First-principles data

## hexagonal YBeC (space group P63/mmc, hexagonal)
r²SCAN results
bulk modulus B: 145 GPa